Computed values

Calculations on the coherent twin boundary with (111) as the twin plane in ZnSe in F-43m, no. 216 (rotation twin, in-plane biaxial strain of −2%, repeat distance 36 Å along the normal) with HSE06 on r2SCAN geometries (remark: not checked against measurements; a shift away from the gap comes only from the repetition) yield a calculated band-gap shrinkage of -0.001 eV, a VBM shift relative to the perfect crystal of 0.003 eV and a conduction band offset relative to the perfect crystal (positive upward) of 0.004 eV.

Calculations on the I_1 stacking fault on (0001) in GaP in P6₃mc, no. 186 (spacing between periodic images d = 48 Å) with r²SCAN (remark: not checked against measurements; a shift away from the gap comes only from the repetition) yield a calculated band-gap shrinkage of -0.014 eV, a VBM shift relative to the perfect crystal of -0.005 eV and a conduction band offset relative to the perfect crystal (positive upward) of 0.009 eV.

Calculations on the coherent twin boundary with (111) as the twin plane in BAs in F-43m, no. 216 (periodic rotation twins 36 Å apart, stretched equally by 2% along both in-plane directions) with r²SCAN (remark: not checked against measurements; a shift away from the gap comes only from the repetition) yield a calculated band-gap shrinkage of -0.031 eV, a VBM shift relative to the perfect crystal of -0.009 eV and a conduction band offset relative to the perfect crystal (positive upward) of 0.022 eV.

Calculations on the (110) APB in BN in F-43m, no. 216 (periodic faults 30 Å apart, after lateral sliding from ideal registry, at +3% strain along the plane normal, accounting for work done against the constant tensile load) with TASK on r2SCAN geometries (remark: not checked against measurements) yield a calculated band-gap shrinkage of 1.398 eV, a VBM shift relative to the perfect crystal of 1.251 eV and a conduction band offset relative to the perfect crystal (positive upward) of -0.148 eV.